## monoclinic CaCu2Sn2 in C2/m, #12, relaxed using the r2SCAN functional, b the shortest axis and a the longest
LAK results
average Fermi velocity: 8.64 ×10⁵ m/s

## loss of one H from BH2OC(CH3)(CHC(CH3)(O))* to form BHOC(CH3)(CHC(CH3)(O))* and H* on ruthenium (10-11)
r2SCAN+rVV10//rev-vdW-DF2 results
remark: the same calculation in rev-vdW-DF2 missed its lab check; further bonds break past the saddle; the top lies below the separated reactants or products
forward activation barrier from the adsorbed reactant: -0.05 eV
TS energy vs. gas-phase reactant: -3.50 eV

## amorphous InGaZnO4 of low density (5.53 g/cm³), O atom (bonded to 2 In and 1 Zn; 3.02 Å from the defect) at an O vacancy (charge 0; the missing O was bonded to 2 In and 1 Ga; nearest metals In at 1.5 Å, In at 2.0 Å, Ga at 2.9 Å, Ga at 3.2 Å and In at 3.2 Å)
r2SCAN results
remark: such values missed their lab check; a learned potential made the glass
¹⁷O C_Q: 5.19 MHz
EFG asymmetry parameter η: 0.43

## a rearranged form of fluorinated wurtzite ZnO(10-10), with F, after replacing 3.0 O per nm² by 2 F each, 1.34 nm² cell
HSE06//r2SCAN+rVV10 results
remark: a rebuilt layer, which a real surface needn't reach
HOMO level of the slab's upper half relative to vacuum: -8.75 eV
conduction band minimum of the slab's upper half relative to vacuum: -5.42 eV

## monoclinic RhZn13 in C2/m, #12
rev-vdW-DF2 results
remark: not checked against measurements
formation energy: -0.12 eV per atom

## t-HfO2 (100) slab in vacuum (P42/nmc, 8 cation layers), orientation given for a 3.6 × 3.6 × 5.2 Å bulk cell, each surface carrying 3 adsorbed HF per 37 Å²
r2SCAN+rVV10 results
remark: not checked against measurements; it may have no barrier to the lower form; only metastable
average nearest-neighbour bond length in cation plane 1 counted inwards from the surface (mean of upper and lower faces): 2.083 angstrom
average nearest-neighbour bond length in cation plane 2 counted inwards from the surface (mean of upper and lower faces): 2.143 angstrom
average nearest-neighbour bond length in cation plane 3 counted inwards from the surface (mean of upper and lower faces): 2.135 angstrom
average nearest-neighbour bond length in cation plane 4 counted inwards from the surface (mean of upper and lower faces): 2.143 angstrom

## Si(100)-(2×1) slab fully Cl-capped at the dimers, one Cl per dimer atom, etch step Cl2(g) → Cl (held as an anion, near the surface but with no covalent bond to it) + Cl (on the site's own Si and its neighbour Si), with the surface's Si-Si (the named bond) parted (the first reaction of Cl2 near the Si-Si dimer bond of (*Ge)(*Si)(*SiCl)SiCl; Ge in place of one of the site's Si neighbours), A = 1.18 nm² per surface cell
HSE06-D3(BJ)//r2SCAN+rVV10 results
remark: not checked against measurements
ΔE_ads before reaction (negative if bound): -0.20 eV
reaction energy with the separated reactants as the zero of energy: -0.03 eV

## gaseous In(NH3)⁻, triplet, in loosely held pieces, anion of: ammineindium
ωB97X-D3(BJ) results
zero-point energy correction: 0.971 eV
lowest normal-mode frequency (harmonic): 95 1/cm
highest ν_harm: 3598 1/cm